NH2/W(110), clean surface, molecularly adsorbed at 0.88 per nm² by RPBE (remark: at best metastable, as a reacted form is lower in r2SCAN+rVV10) → shortest bond from adsorbate N to surface W 2.19 Å